Computed values

BaThAu2Sb2 (space group P-6m2) / PBEsol / calculated density: 10.00 g cm⁻³ / N(EF): 0.12 per eV per atom